First-principles data

formula  case  method  remark  result
reaction Ir(EtCp)* → Ir(cyclo[C(CH2CH2)CHCHCHCH])* + H* on Ir(100)  -  harmonic transition-state theory on r²SCAN+rVV10//rev-vdW-DF2  the same calculation in rev-vdW-DF2 missed its lab check on barriers  log10 of the forward rate coefficient in s⁻¹ at 200 °C 7.6; log10 of the forward rate coefficient in s⁻¹ at 300 °C 8.4; log10 of the forward rate coefficient in s⁻¹ at 400 °C 8.9
HCOOH* dissociating to CHOH* + O* on Ru(10-15) at 2.4 Me-amd/nm²  1.69 nm² cell, Me-amd: N,N'-dimethylacetamidinate  harmonic transition-state theory on optB88-vdW//rev-vdW-DF2  the same calculation in rev-vdW-DF2 missed its lab check on clean surfaces' barriers  log10 of the forward rate coefficient in s⁻¹ at 200 °C 5.5; log10 of the forward rate coefficient in s⁻¹ at 300 °C 6.7; log10 of the forward rate coefficient in s⁻¹ at 400 °C 7.5; log10 of the reverse rate constant in s⁻¹ at 300 °C, per site at unit coverages 1.4